Simulation summary

## HfSn2S3Se3, Pb substituting for Sn (next to 4 S and 2 Se) in a sheet, 16.7% Pb
HISS results
calculated largest energy gap near the Fermi level: 1.399 eV
calculated HOMO-LUMO gap: 1.399 eV